gas-phase dissociative ionization e⁻ + SiMe3F → SiMe2F⁺ + CH3 + 2 e⁻ by ωB97M-V//ωB97X-D3(BJ) (remark: not checked against measurements) → thermochemical threshold at 0 K 10.72 eV
gas-phase dissociative electron attachment e⁻ + AlMe(SiH3) → Al(SiH3) + CH3⁻ by PBE0-D3(BJ)//ωB97X-D3(BJ) (remark: not checked against measurements) → thermochemical threshold at 0 K 2.25 eV